First-principles data

Compound; Case; Method; Remark; Harmonic wavenumber [cm-1]; Harmonic wavenumber with D in place of H [cm-1]
α-cristobalite SiO2(101) with 4.9 single silanols per nm²; "band of the Si-O stretch of O bonded to Hf and Si (mixed with the Hf-O stretch of O bonded to Hf and Si; one mode per cell) at the reacting site before the step O-Hf(OMe)3* → O-HfH(OMe)2* + H2C=O (earlier: Hf(OMe)4 monomer binds at O-H and loses OMe as MeOH), 1.6 nm² cell"; r²SCAN+rVV10; such values missed their lab check in r2SCAN+rVV10; 1042; 1036